diamond cubic silicon (space group #227), Mn interstitial, charge +1, spin 2, about C3v symmetry, nucleus: Si with 4 Si at 2.35 to 2.43 Å and 1 Mn at 2.40 Å, 2.4 Å from the atom with the most spin by PBEsol on HSE06 geometries → spin density integrated over the atom's Voronoi cell 0.080 electrons
4H-silicon carbide (space group #186), native C interstitial paired with a H interstitial, 4H polytype, charge 0, spin 1/2, about Cs symmetry, nucleus: Si with 4 C at 1.77 to 1.89 Å, 1.77 Å from the atom with the most spin by HSE06 → spin density integrated over the atom's Voronoi cell 0.009 electrons, atomic s spin population ρ_s (PAW sphere) -0.004 electrons, integrated p spin density inside the atomic PAW sphere -0.010 electrons, integrated d spin density inside the atomic PAW sphere 0.012 electrons
monoclinic hafnium oxide (space group #14), oxygen divacancy, charge -1, spin 1/2, on the O site with 4 Hf at a mean 2.20 Å and the O site with 4 Hf at a mean 2.20 Å, about Ci symmetry, nucleus: Hf with 5 O at 2.05 to 2.25 Å, with the most spin, mean of 2 alike by DD-PBE0 on HSE06 geometries → spin density integrated over the atom's Voronoi cell 0.273 electrons